Calculated properties

formula & space group & system & theory & remark & result \\
\hline
GaN with Si3N4 films on its polar faces & - & N atom (bonded to 3 Ga at 1.87 to 1.88 Å; 3.6 Å from the defect's centre; 0.8 Å into the GaN from the interface at the N face (000-1) of GaN) at a Si dangling bond (backed by three N) (charge 0; spin moment 1 μB; 1.0 Å into the amorphous Si3N4 from the interface at the N face (000-1) of GaN) in a stack & r2SCAN ΔSCF on HSE06 geometries & atoms' shifts narrowly missed their lab check; one small model of the interface; the mean of any spin-split line & core-level N 1s binding-energy shift (relative to the mean line inside the GaN without the defect) -0.85 eV \\
gaseous Co(MeCp)H & - & name: hydrido(methylcyclopentadienyl)cobalt & binary-encounter-Bethe (BEB) theory on G0W0 levels//ωB97X-D3(BJ) & not checked against measurements & peak total electron-impact ionization cross section 18.1 Å²; electron energy at the peak of the ionization cross section 80 eV \\
wurtzite GaN & P63mc & interstitial Mo, charge +3, spin 3/2, about Cs symmetry, nucleus: Mo with 6 N at 2.04 to 2.45 Å and 5 Ga at 2.44 to 2.69 Å, part of the defect and with the most spin & HSE & not checked against measurements & quadrupole coupling eQVzz/h of ⁹⁵Mo 0.89 MHz; field-gradient asymmetry η 0.04 \\
amorphous In-Ga-Zn oxide (In:Ga:Zn = 1:4:1) & - & O atom (neighbours Ga at 1.89 Å (which has 5 O), Ga at 2.01 Å (6 O), In at 2.22 Å (5 O)), defect-free, quenched sample 2, 1 eV broadening, energy scale calibrated to ZnO's measured peak & r2SCAN with half a core hole & not checked against measurements; a learned potential made the glass & peak cross-section of the O K-edge absorption (1st of 3 peaks) 1.02 Mb; peak cross-section of the O K-edge absorption (2nd of 3 peaks) 0.96 Mb; peak cross-section of the O K-edge absorption (3rd of 3 peaks) 1.01 Mb \\
disilicon dinitride oxide & - & struck Si lattice atom, sinoite structure, axes c < b < a, bonded to 3 N and 1 O, 200-atom cell at 0 K, recoil about 3° off [-100] and 15° from pointing at a bonded neighbour, passing 0.2 Å from the Si atom 3.1 Å ahead & r2SCAN molecular dynamics & - & farthest excursion of the struck atom (after a recoil of 11.9 eV) 0.64 Å; farthest excursion of the struck atom (after a recoil of 17.2 eV) 0.79 Å; farthest excursion of the struck atom (after a recoil of 20.6 eV) 1.14 Å; farthest excursion of the struck atom (after a recoil of 24.8 eV) 1.18 Å; farthest excursion of the struck atom (after a recoil of 27.1 eV) 1.16 Å; farthest excursion of the struck atom (after a recoil of 29.7 eV) 1.29 Å \\
reaction Ti(N(CH3)2)2Cl2* → Ti(N(CH3)2)2Cl* + Cl* on Si-terminated C49-TiSi2(021) (axes a < c < b) & - & - & optB88-vdW//rev-vdW-DF2 & the same calculation in rev-vdW-DF2 missed its lab check; no saddle, as the path falls straight to the products & energy of the proposed path's top above the adsorbed reactant 0.13 eV; energy of the proposed path's top relative to the gas-phase reactant -1.53 eV \\
NbP & I41md & cleavage on the (001) plane, NbAs-type structure, cut between atomic planes 1.91 Å apart, with Nb outermost on one side and P on the other & RPBE on rescaled r2SCAN geometries & not checked against measurements & rigid work of separation (both faces together, unrelaxed) 4.23 J/m²; peak traction (in rigid separation, estimated at r2SCAN's peak opening) 30.0 GPa \\
hydroxylated monoclinic HfO2 (-111) with terminal and bridging OH densities of 2.3 and 2.3 nm⁻² respectively & - & reaction OH* + N2H4 → NHNH2* + H2O (surface group's replacement), 1.31 nm² supercell & transition-state theory on r2SCAN+rVV10 & not checked against measurements; the barrier may be largely the molecule's release from another site; the products lie above the transition state & log10 of the rate constant of crossing the barrier in s⁻¹ (from the adsorbed state, 100 °C) 1.9; log10 of the rate constant of crossing the barrier in s⁻¹ (from the adsorbed state, 200 °C) 4.1; log10 of the rate constant of crossing the barrier in s⁻¹ (from the adsorbed state, 300 °C) 5.6; log10 of the rate constant of crossing the barrier in s⁻¹ (from the adsorbed state, 400 °C) 6.6 \\